formula; system; method; remark; result
H/Si(001)-(2×1) (fully covered apart from the reacting sites); "band of the Ge-H stretch of GeH2 bonded to two Si (the higher in wavenumber of 2 such; one mode per cell) at the reacting site before the step Cl* + H* → HCl(g) (with both atoms from the first of two neighbouring top atoms that aren't dimerised (SiH-Cl and GeH-H); each site atom also has an outer H), 2.4 nm² per periodic cell"; r2SCAN+rVV10; -; "mean length of the stretching bonds 1.527 Å; Cartesian force constant between the bond's two atoms (along the bond) 15.9 eV/Å²"
α-cristobalite SiO2(101) with 4.9 single silanols per nm²; "band of the C-O stretch of CO bonded to Mo (the higher in wavenumber of 2 such; one mode per cell) at the reacting site after the step Mo(CO)6 → Mo(CO)5* + CO, 1.6 nm² cell"; PBEsol; the product may have lower forms; mean length of the stretching bonds 1.156 Å